DFT results

We ran DFT (r2SCAN) on Si-site Hf adjacent to O-site N (Hf<sub>Si</sub>–N<sub>O</sub>) in quartz (SiO<sub>2</sub>) (P3<sub>2</sub>21) (charge +2, C1 symmetry, atom: the defect's N, with 1 O, 1 Si and 1 Hf as neighbours) and found that its on-site force constant (stiffest axis, with all other atoms held) is 56.1 eV/Å², its on-site force constant (middle axis, with all other atoms held) is 20.9 eV/Å² and its on-site force constant (softest axis, with all other atoms held) is 6.53 eV/Å².